{"compound": "AlMnPt2", "space_group": "Cmmm", "system": "(010) biaxial strain, ε = +3%", "method": "WC", "remark": "not the ground state", "magnetic moment [μB per atom]": 1.08}
{"compound": "AgCuNi4", "space_group": "Amm2", "method": "vdW-DF-C09", "magnetic moment [μB per atom]": 0.31}
{"compound": "Fe2Co4AlGa", "space_group": "P4/nmm", "method": "MS-PBEl", "magnetic moment [μB per atom]": 1.25}
{"compound": "B2 neptunium monoselenide", "method": "DFT (r2SCAN)", "magnetic moment [μB per atom]": 2.49}
{"compound": "CoMn3Sn4", "space_group": "P4/mmm", "method": "DFT (r2SCAN)", "magnetic moment [μB per atom]": 1.54}
{"compound": "Br6OsTl", "space_group": "R-3m", "system": "+1.5% uniaxial deformation along [11-20]", "method": "MS2", "magnetic moment [μB per atom]": 0.00}
{"compound": "CoB4O7", "space_group": "Cmcm", "system": "spins ferromagnetic", "method": "MS-B86bl", "magnetic moment [μB per atom]": 0.25}
{"compound": "CeCoSi", "space_group": "P4/nmm", "method": "r2SCAN+rVV10", "magnetic moment [μB per atom]": 0.42}
{"compound": "CrPPd", "space_group": "P-62m", "system": "moments aligned in the same direction", "method": "rVV10", "magnetic moment [μB per atom]": 1.03}
{"compound": "FeNiPt2", "space_group": "P4/mmm", "system": "(001) biaxial strain, ε = -1.5%", "method": "HISS", "magnetic moment [μB per atom]": 1.41}
{"compound": "AlB2-type chromium diboride", "method": "DFT (r2SCAN)", "magnetic moment [μB per atom]": 0.00}
{"compound": "CrPd6Y", "space_group": "P4/mmm", "method": "DFT (LDA)", "remark": "not the ground state", "magnetic moment [μB per atom]": 0.28}